Computed values

Q: What does r2SCAN give for Ca1 In2 Pd4 Sn1 [R-3m]?
A: The shortest Pd–Sn distance is 2.67 Å, the shortest Pd–In distance is 2.80 Å and the shortest Ca–Pd distance is 2.96 Å.

Task: estimate the r²SCAN+U result for O18 Ti11 [P1].
Answer: average Bader charge of Ti 2.14 e and average Bader charge of O -1.31 e

Q: What does r2SCAN give for Pd3 Ti1 Zn1 [C2/c]?
A: The bulk resistivity times mean free path along the axis where the product is largest is 25.4 ×10⁻¹⁶ Ω m².

Q: What does r²SCAN+U give for H5 N1 O7 Se2 V1 [P2_1/m]?
A: The density of states effective mass for electrons is 6.1 m₀, the conduction band effective density of states Nc at 300 K is 3.8e+20 per cm³, the energy separation to the next conduction band of the same spin is 0.02 eV, the hole eff. mass is 12 m₀, the valence band DOS mass is 8.1 m₀ and the effective density of states at the valence band edge at 300 K is 5.8e+20 per cm³.